Calculations on V4Mo3Pd [P4/mmm] with DFT-r2SCAN yield a V-3d N(EF) per eV per V atom of 0.81, a Mo-4d N(EF) per eV per Mo atom of 0.41 and a Pd-4d N(EF) per eV per Pd atom of 0.36.
Calculations on Y8Sb3AsTe4 [R-3m] with r²SCAN+rVV10 yield an Y-4d N(EF) per eV per Y atom of 0.68, a Sb-5s N(EF) per eV per Sb atom of 0.004, a Sb-5p N(EF) per eV per Sb atom of 0.084, an As-4s N(EF) per eV per As atom of 0.006, an As-4p N(EF) per eV per As atom of 0.058 and a Te-5s N(EF) per eV per Te atom of 0.004.
With DFT-r2SCAN, we obtain for CuAgZn [P4/nmm] a Cu-3d N(EF) per eV per Cu atom of 0.077, an Ag-4d N(EF) per eV per Ag atom of 0.036 and a Zn-3d N(EF) per eV per Zn atom of 0.006.
With DFT-r2SCAN, we obtain for ScPdAuGa [F-43m] a Sc-3d N(EF) per eV per Sc atom of 0.72, a Pd-4d N(EF) per eV per Pd atom of 0.26, an Au-5d N(EF) per eV per Au atom of 0.12, a Ga-4s N(EF) per eV per Ga atom of 0.049 and a Ga-4p N(EF) per eV per Ga atom of 0.46.
With DFT-r2SCAN, we obtain for Ti2FeP [P2_1/m] a Ti-3d N(EF) per eV per Ti atom of 0.66, a Fe-3d N(EF) per eV per Fe atom of 0.55 and a P-3p N(EF) per eV per P atom of 0.13.
Calculations on LaNiPd [P-6m2] with DFT-r2SCAN yield a La-5d N(EF) per eV per La atom of 0.66, a La-4f N(EF) per eV per La atom of 0.055, a Ni-3d N(EF) per eV per Ni atom of 1.27 and a Pd-4d N(EF) per eV per Pd atom of 0.48.
With DFT-r2SCAN, we obtain for Ba3YTi2O9 [P-3m1] a Ba-5d N(EF) per eV per Ba atom of 0.036, an Y-4d N(EF) per eV per Y atom of 0.007, a Ti-3d N(EF) per eV per Ti atom of 0.008 and an O-2p N(EF) per eV per O atom of 0.53.
With DFT-r2SCAN, we obtain for LaSn4 [Imma] a La-5d N(EF) per eV per La atom of 0.41, a La-4f N(EF) per eV per La atom of 0.14, a Sn-5s N(EF) per eV per Sn atom of 0.051 and a Sn-5p N(EF) per eV per Sn atom of 0.31.
With DFT-r2SCAN, we obtain for Y2PdGa7 [P4mm] an Y-4d N(EF) per eV per Y atom of 0.34, a Pd-4d N(EF) per eV per Pd atom of 0.11, a Ga-4s N(EF) per eV per Ga atom of 0.039 and a Ga-4p N(EF) per eV per Ga atom of 0.15.
With DFT-r2SCAN, we obtain for Zr2Mn [C2/m] a Zr-4d N(EF) per eV per Zr atom of 0.92 and a Mn-3d N(EF) per eV per Mn atom of 0.47.
Calculations on NpIn3 [Pm-3m] with DFT-r2SCAN yield a Np-6d N(EF) per eV per Np atom of 0.51, a Np-5f N(EF) per eV per Np atom of 0.66, an In-5s N(EF) per eV per In atom of 0.083 and an In-5p N(EF) per eV per In atom of 0.22.
With DFT-r2SCAN, we obtain for Gd2Al3Ge4 [Cmce] a Gd-5d N(EF) per eV per Gd atom of 0.39, a Gd-4f N(EF) per eV per Gd atom of 0.057, an Al-3p N(EF) per eV per Al atom of 0.11, a Ge-4s N(EF) per eV per Ge atom of 0.037 and a Ge-4p N(EF) per eV per Ge atom of 0.15.